Simulation summary

Formula  Symmetry  Functional  Result
Y2Pd5Cu2Zn  P4/mbm, No. 127  DFT (r2SCAN)  absorptive part of the interband relative permittivity at 0.5 eV 76; absorptive part of the interband relative permittivity at 0.75 eV 54; absorptive part of the interband relative permittivity at 1 eV 39; absorptive part of the interband relative permittivity at 1.25 eV 31; absorptive part of the interband relative permittivity at 1.5 eV 31; absorptive part of the interband relative permittivity at 2 eV 22
Y3Ni2Ge2  Immm, No. 71  DFT (r2SCAN)  absorptive part of the interband relative permittivity at 0.5 eV 38; absorptive part of the interband relative permittivity at 0.75 eV 32; absorptive part of the interband relative permittivity at 1 eV 41; absorptive part of the interband relative permittivity at 1.25 eV 26; absorptive part of the interband relative permittivity at 1.5 eV 25; absorptive part of the interband relative permittivity at 2 eV 14
Pd12Sn3Si  P4/mmm, No. 123  DFT (r2SCAN)  absorptive part of the interband relative permittivity at 0.5 eV 42; absorptive part of the interband relative permittivity at 0.75 eV 45; absorptive part of the interband relative permittivity at 1 eV 43; absorptive part of the interband relative permittivity at 1.25 eV 61; absorptive part of the interband relative permittivity at 1.5 eV 54; absorptive part of the interband relative permittivity at 2 eV 36
SrScPt2Al  I-4m2, No. 119  DFT (r2SCAN)  absorptive part of the interband relative permittivity at 0.5 eV 62; absorptive part of the interband relative permittivity at 0.75 eV 21; absorptive part of the interband relative permittivity at 1 eV 20; absorptive part of the interband relative permittivity at 1.25 eV 19; absorptive part of the interband relative permittivity at 1.5 eV 18; absorptive part of the interband relative permittivity at 2 eV 12
Mn2FeB2  Cmmm, No. 65  DFT (r2SCAN)  absorptive part of the interband relative permittivity at 0.5 eV 54; absorptive part of the interband relative permittivity at 0.75 eV 49; absorptive part of the interband relative permittivity at 1 eV 44; absorptive part of the interband relative permittivity at 1.25 eV 39; absorptive part of the interband relative permittivity at 1.5 eV 32; absorptive part of the interband relative permittivity at 2 eV 20
ScFe3Rh4  P4/mmm, No. 123  DFT (r2SCAN)  absorptive part of the interband relative permittivity at 3 eV 20; absorptive part of the interband relative permittivity at 5 eV 7.5
Cs2Mo3As3  P-6m2  r2SCAN+rVV10  absorptive part of the interband relative permittivity at 3 eV 8.8; absorptive part of the interband relative permittivity at 5 eV 8.6
Na2PdH2  I4/mmm, No. 139  DFT (r2SCAN)  absorptive part of the interband relative permittivity at 0.5 eV 0.00; absorptive part of the interband relative permittivity at 0.75 eV 5.6; absorptive part of the interband relative permittivity at 1 eV 17; absorptive part of the interband relative permittivity at 1.25 eV 12; absorptive part of the interband relative permittivity at 1.5 eV 10; absorptive part of the interband relative permittivity at 2 eV 8.3